compound; space group; system; theory; remark; defect formation energy [eV]
La2Rh3Zn; R-3m; neutral Zn-on-Rh antisite, 24-atom cell, from the pure elements; PET-MAD-S 1.6 (machine-learned potential); -; 0.65
In6GaAs2Sb5; Cm, No. 8; neutral Sb-on-As antisite defect (next to 1 Ga and 3 In), 42-atom cell, from the pure elements; HSE; doubtful: it includes the strain energy of another functional's geometry; 0.20
PdCu6; R-3m, No. 166; neutral Pd-on-Cu antisite defect (site 3 of 3), 28-atom cell, Cu-rich; PET-OMAD-S (machine-learned potential); -; -0.19
Sc4PAsSb2; P2/m; neutral As-on-P antisite, 32-atom cell, from the pure elements; SevenNet-l3i5 (machine-learned potential); -; 0.27
Ta4Cr9; R-3m; neutral Ta vacancy (16-fold site), 52-atom cell, Cr-rich; HSE; doubtful: it includes the strain energy of another functional's geometry; 7.83
Ti3ZnN; P63/mmc, No. 194; neutral interstitial H, 30-atom cell, from the pure elements; r²SCAN; -; -0.20
MgCdZnSe3; Cm, No. 8; neutral Se-on-Mg antisite defect, 36-atom cell, from the pure elements; r2SCAN-L; doubtful: it includes the strain energy of another functional's geometry; 4.29
cadmium silicon arsenide; P-4m2, No. 115; neutral Cd-on-As antisite defect, 32-atom cell, from the pure elements; r²SCAN; -; 1.19
Ag2Zn3Al2; C2/m, No. 12; neutral interstitial B, 28-atom cell, from the pure elements; r²SCAN; -; 1.59
Fe8Al; I4/mmm, No. 139; neutral interstitial H, 27-atom cell, Al-rich; MS-PBEl; doubtful: it includes the strain energy of another functional's geometry; 0.07
CdZn3STe3; Pm, No. 6; neutral Te monovacancy (site 2 of 3), 32-atom cell, from the pure elements; r²SCAN; -; 3.48
TiV2N; P4/nmm, No. 129; neutral vanadium-on-Ti antisite defect, 32-atom cell, from the pure elements; MS-B86bl; doubtful: it includes the strain energy of another functional's geometry; 1.13
In8Te3Se3S2; Pm, No. 6; neutral S-on-In antisite defect (site 8 of 8), 32-atom cell, from the pure elements; r2SCAN+D3(BJ); -; 1.86
Cs3AgF4; Immm, No. 71; neutral Cs monovacancy (6-fold site), 32-atom cell, from the pure elements; r2SCAN+D3(BJ)-ATM; -; 4.17
Ca9Bi3N2; P-3m1, No. 164; neutral N monovacancy, 28-atom cell, from the pure elements; GGA-PBEsol; -; 3.81
MgCd2HgSe4; Pmm2, No. 25; neutral Cd-on-Hg antisite defect, 32-atom cell, from the pure elements; DFT-LDA; doubtful: it includes the strain energy of another functional's geometry; -0.68
K2CoSnO4; I-4; neutral Sn vacancy, 32-atom cell, from the pure elements; GGA-PBEsol; doubtful: two programs disagree under PBEsol; 3.20
Cu4ZnAl3; Pmma, No. 51; neutral Cu monovacancy (site 1 of 2), 32-atom cell, from the pure elements; r²SCAN; -; 0.53
AgZn7Ga4; P-3m1, No. 164; neutral Ag-on-Zn antisite defect (site 2 of 4), 48-atom cell, from the pure elements; r2SCAN+D3(BJ); -; 0.04
Hf5Sb3; Fmmm, No. 69; neutral Hf monovacancy (11-fold site), 32-atom cell, Hf-rich; r²SCAN; -; 2.11
InGa3Al2As6; Pm, No. 6; neutral Al monovacancy (site 1 of 2), 48-atom cell, from the pure elements; HSE; doubtful: it includes the strain energy of another functional's geometry; 4.91
Y5Ge3; Fmmm; neutral C interstitial, 32-atom cell, Y-rich; r²SCAN; -; 0.29
MgLaSn; P4/nmm, No. 129; neutral interstitial C, 24-atom cell, from the pure elements; mBEEF; doubtful: it includes the strain energy of another functional's geometry; 0.91
In2GaPSb2; P3m1, No. 156; neutral Ga-on-P antisite defect, 24-atom cell, from the pure elements; HSE; doubtful: it includes the strain energy of another functional's geometry; 1.85
Sn8Ge2S9Se; P1, No. 1; neutral Sn monovacancy (site 3 of 8), 40-atom cell, from the pure elements; GGA-PBEsol; -; 0.78
HfSbTe; C2/m; neutral Te vacancy, 30-atom cell, from the pure elements; PET-OMAD-S (machine-learned potential); -; 2.48
In2CuMnS4; I-42m, No. 121; neutral In monovacancy, 32-atom cell, from the pure elements; HSE; doubtful: it includes the strain energy of another functional's geometry; -2.04
Hf2TiTe6; P-3m1; neutral Te vacancy (site 1 of 3), 36-atom cell, from the pure elements; HSE06+D3(BJ); doubtful: it includes the strain energy of another functional's geometry; 4.05
Hf2Se3; P-31c, No. 163; neutral Hf monovacancy (site 2 of 3), 40-atom cell, Hf-rich; vdW-DF2; -; -0.43
CsAuCdSe2; C2/m, No. 12; neutral Cs monovacancy, 30-atom cell, from the pure elements; PET-MAD-S 1.6 (machine-learned potential); -; 3.08
CaAuAs; P63mc, No. 186; neutral As-on-Au antisite defect, 24-atom cell, from the pure elements; r²SCAN; doubtful: it includes the strain energy of another functional's geometry; 1.69
CaAu2GaAl; P4/nmm, No. 129; neutral Au monovacancy (4-fold site), 30-atom cell, from the pure elements; AM05; doubtful: it includes the strain energy of another functional's geometry; 1.25